{"compound": "gas-phase dissociative ionization e⁻ + MoCl(NCMe)2 → MoCl(NCMe) + MeCN⁺ + 2 e⁻", "system": "NCMe: acetonitrile", "method": "ωB97M-V//ωB97X-D3(BJ)", "remark": "not checked against measurements; unsure, as CCSD(T) disagrees; a ground state's spin is unsure", "reaction threshold energy from thermochemistry at 0 K [eV]": 13.60}
{"compound": "F-covered amorphous HfO2 (6.7 F atoms/nm²)", "system": "ligand transfer F* + GaCl3 → Cl* + GaFCl2, which hands Cl to a top Hf atom (originally bonded to 5 F and 1 O), in-plane supercell area: 1.19 nm2", "method": "HSE06-D3(BJ)//r²SCAN+rVV10", "remark": "r2SCAN+rVV10 missed its lab check on barriers; a higher saddle may lie on the way; a lower path may exist; one patch of a glass that a learned potential made; the barrier may be largely the molecule's release from another site; the surface is metastable, as it has a lower form", "barrier height measured from the adsorbed state [eV]": 0.86, "transition-state energy relative to the separated reactants [eV]": -0.84, "reverse activation energy from the adsorbed products [eV]": 0.31}